{"compound": "Ba2ThHfO6", "space_group": "I4/m", "method": "r2SCAN + spin-orbit coupling", "magnitude of the valence-band spin splitting [meV]": 0.00, "valence-band spin-splitting strength αv [eV Å]": 0.00, "spin splitting ΔCB [meV]": 0.00, "conduction band spin splitting parameter αc [eV Å]": 0.00}
{"compound": "potassium silver bismuth chloride KAg2BiCl6", "space_group": "R3, no. 146", "method": "r2SCAN + spin-orbit coupling", "magnitude of the valence-band spin splitting [meV]": 8, "valence-band spin-splitting strength αv [eV Å]": 0.15, "spin splitting ΔCB [meV]": 59}
{"compound": "CsRbAuI", "space_group": "R3m", "method": "r2SCAN + spin-orbit coupling", "magnitude of the valence-band spin splitting [meV]": 44, "spin splitting ΔCB [meV]": 0.00}
{"compound": "SrAg2SnSeS3", "space_group": "P1", "method": "r2SCAN + spin-orbit coupling", "magnitude of the valence-band spin splitting [meV]": 0.00, "spin splitting ΔCB [meV]": 0.00, "conduction band spin splitting parameter αc [eV Å]": 0.09}